At the r2SCAN with HSE06 band edges level, P on Be's site in wurtzite BeO (P63mc) shows a highest stable charge of 3 e and a lowest stable charge of -3 e.

At the hybrid DFT (HSE06) level, a carbon-on-aluminum substitution (C_Al) in GaAl7N8 (No. 8) (ordered alloy, Wyckoff position 4b, coordinated by 4 N at an average distance of 1.89 Å) (remark: this method missed its lab check) shows a highest stable charge of 1 e and a lowest stable charge of -1 e.

At the DD-RSH-CAM level, Al on Li's site in ferroelectric LiTaO3 (R3c) (remark: a further charge may be stable) shows a highest stable charge of 2 e and a lowest stable charge of 0.00 e.

At the hybrid DFT (HSE06) level, a zinc-on-molybdenum substitution (Zn_Mo) in 2H-MoSe2 (No. 194) shows a highest stable charge of 0.00 e and a lowest stable charge of -2 e.

According to DD-RSH-CAM, an iridium substitutional (Ir_C) in diamond (C) has a highest stable charge of 1 e and a lowest stable charge of -1 e.

At the hybrid DFT (HSE06) level, a cobalt interstitial (Co_i) in AlN (remark: a lower state may be missing; a charge may not be stable; this method missed its lab check) shows a highest stable charge of 3 e.

At the r2SCAN+rVV10 with HSE06 band edges level, Ti on Sb's site in rhombohedral Sb2Te3 (R-3m) (remark: a further charge may be stable; this method missed its lab check) shows a highest stable charge of 1 e and a lowest stable charge of 0.00 e.

At the DD-RSH-CAM level, a scandium-on-magnesium substitution (Sc_Mg) in MgO (remark: a further charge may be stable; this method missed its lab check) shows a highest stable charge of 1 e and a lowest stable charge of 0.00 e.

According to hybrid DFT (HSE06), a single Ni atom adsorbed on a suspended 2H-WSe2 monolayer (remark: a further charge may be stable) has a highest stable charge of 1 e and a lowest stable charge of 0.00 e.

At the DD-RSH-CAM level, a platinum substitutional (Pt_Si) in Si shows a highest stable charge of 1 e and a lowest stable charge of -1 e.

According to DD-RSH-CAM, a chlorine interstitial (Cl_i) in InP (remark: a lower state may be missing; this method missed its lab check) has a highest stable charge of 1 e and a lowest stable charge of -1 e.

According to r2SCAN with HSE06 band edges, a copper-on-silicon substitution (Cu_Si) in 3C-SiC (No. 216) (remark: a further charge may be stable; this method missed its lab check) has a highest stable charge of 0.00 e.

According to DD-RSH-CAM, a carbon interstitial (C_i) in monoclinic As2Te3 (remark: a further charge may be stable; a charge may not be stable; a lower state may be missing; this method missed its lab check) has a highest stable charge of 4 e.

According to DD-RSH-CAM, a magnesium interstitial (Mg_i) in ZnO (remark: a further charge may be stable; a lower state may be missing; this method missed its lab check) has a highest stable charge of 2 e and a lowest stable charge of 0.00 e.

At the DD-RSH-CAM level, a zinc-on-aluminum substitution (Zn_Al) in luzonite-type Ga3AlAs4 (atomically ordered alloy) (remark: this method missed its lab check) shows a highest stable charge of 0.00 e and a lowest stable charge of -1 e.

According to DD-RSH-CAM, a magnesium interstitial (Mg_i) in GaAs (remark: a lower state may be missing; a further charge may be stable; this method missed its lab check) has a highest stable charge of 2 e and a lowest stable charge of 0.00 e.

At the r2SCAN with HSE06 band edges level, a tungsten-on-titanium substitution (W_Ti) in Pb2ZrTiO6 (No. 160) (remark: a further charge may be stable) shows a highest stable charge of 2 e and a lowest stable charge of 0.00 e.

At the DD-RSH-CAM level, C on O's site in rutile GeO2 (P42/mnm) (remark: a further charge may be stable) shows a highest stable charge of 0.00 e and a lowest stable charge of -1 e.

At the hybrid DFT (HSE06) level, a gadolinium-on-silicon substitution (Gd_Si) in GeSi3 (No. 115) (ordered alloy, Wyckoff 2g, site coordination 2 Si + 2 Ge, d_avg = 2.38 Å) (remark: this method missed its lab check) shows a highest stable charge of 1 e and a lowest stable charge of -1 e.

At the hybrid DFT (HSE06) level, a tungsten interstitial (W_i) in HfSiO4 (No. 141) (remark: a lower state may be missing; this method missed its lab check) shows a highest stable charge of 6 e and a lowest stable charge of -4 e.

According to r2SCAN with HSE06 band edges, H on O's site in ZnInGaO4 (R3m) (on the 3a site with 1 Ga + 3 Zn neighbours at a mean 1.98 Å) (remark: a further charge may be stable; this method missed its lab check) has a highest stable charge of 1 e and a lowest stable charge of 0.00 e.

According to DD-RSH-CAM, a copper-on-cadmium substitution (Cu_Cd) in wurtzite CdSe (remark: a further charge may be stable; this method missed its lab check) has a highest stable charge of 0.00 e and a lowest stable charge of -1 e.

According to r2SCAN with HSE06 band edges, an arsenic interstitial (As_i) in zinc-blende CdS (No. 216) (remark: a lower state may be missing; the guest may have taken a host atom's site; a further charge may be stable) has a highest stable charge of 3 e and a lowest stable charge of -1 e.

At the r2SCAN with HSE06 band edges level, interstitial Au in HfO2 (Pca21) (remark: a lower state may be missing; the carriers may be the host's own; a charge may not be stable; a further charge may be stable) shows a highest stable charge of 4 e.

According to DD-RSH-CAM, a nitrogen-on-antimony substitution (N_Sb) in GaSb (remark: a lower state may be missing) has a highest stable charge of 0.00 e.

At the DD-RSH-CAM level, interstitial B in ScAl7N8 (Cm) (an ordered alloy) (remark: a lower state may be missing; this method missed its lab check) shows a highest stable charge of 3 e and a lowest stable charge of -3 e.

At the DD-RSH-CAM level, Ag on Si's site in Si2ON2 (Cmc21) shows a highest stable charge of 1 e.

According to r2SCAN with HSE06 band edges, a hydrogen-on-nitrogen substitution (H_N) in BN (No. 216) has a highest stable charge of 2 e and a lowest stable charge of -2 e.

According to r2SCAN with HSE06 band edges, In on Ca's site in CaF2 (Fm-3m) (remark: a further charge may be stable; this method missed its lab check) has a highest stable charge of 1 e and a lowest stable charge of -3 e.

According to hybrid DFT (HSE06), interstitial W in As2Se3 (C2/m) (remark: a lower state may be missing; a charge may not be stable; a further charge may be stable; this method missed its lab check) has a highest stable charge of 5 e and a lowest stable charge of -2 e.

At the r2SCAN with HSE06 band edges level, a silver interstitial (Ag_i) in α-quartz SiO2 (No. 154) (remark: a lower state may be missing; the carriers may be the host's own; a charge may not be stable; a further charge may be stable) shows a highest stable charge of 2 e.

According to r2SCAN with HSE06 band edges, a scandium-on-zirconium substitution (Sc_Zr) in ZrO2 (No. 137) (remark: this method missed its lab check) has a highest stable charge of 1 e and a lowest stable charge of -1 e.